orthorhombic hafnium zirconium cobalt silicide Hf2ZrCo4Si4 (Immm, orthorhombic)
functional: r²SCAN
bulk resistivity times mean free path along the axis where the product is largest: 55.1 ×10⁻¹⁶ Ω m²
spin polarization of the current: 22 %

tetragonal Ca-Au-Zn-Al compound Ca2Au3ZnAl4 (P-4m2, tetragonal)
functional: r²SCAN
bulk resistivity times mean free path along the axis where the product is largest: 20.0 ×10⁻¹⁶ Ω m²

LaRhGeN (P4/nmm)
functional: r²SCAN
bulk resistivity times mean free path along the axis where the product is largest: 20.2 ×10⁻¹⁶ Ω m²

YTe2 (C2/m)
functional: r2SCAN+rVV10
bulk resistivity times mean free path along the axis where the product is largest: 531 ×10⁻¹⁶ Ω m²

hexagonal Ti4AlCN2 (P63/mmc, hexagonal)
functional: r²SCAN
bulk resistivity times mean free path along the axis where the product is largest: 37.6 ×10⁻¹⁶ Ω m²

tetragonal Sr-Au-Zn-In compound Sr2Au4ZnIn3 (P-4m2, tetragonal)
functional: r²SCAN
bulk resistivity times mean free path along the axis where the product is largest: 23.4 ×10⁻¹⁶ Ω m²

orthorhombic LaRu2SbN (Cmcm, orthorhombic)
functional: r²SCAN
bulk resistivity times mean free path along the axis where the product is largest: 34.2 ×10⁻¹⁶ Ω m²

orthorhombic La-Au-Al compound LaAu3Al3 (Pmmn, orthorhombic)
functional: r²SCAN
bulk resistivity times mean free path along the axis where the product is largest: 22.2 ×10⁻¹⁶ Ω m²